Simulation summary

compound  space group  theory  result
Ti3MoGa  C2/m  DFT-r2SCAN  maximum ρλ over the transport axes 37.2 ×10⁻¹⁶ Ω m²
CaRh2P2  I4/mmm  DFT-r2SCAN  maximum ρλ over the transport axes 28.6 ×10⁻¹⁶ Ω m²
YV2Fe10  Immm  DFT-r2SCAN  maximum ρλ over the transport axes 25.6 ×10⁻¹⁶ Ω m²; degree of transport spin polarisation 52 %
Sc2Au6In  C2/m  DFT-r2SCAN  maximum ρλ over the transport axes 33.8 ×10⁻¹⁶ Ω m²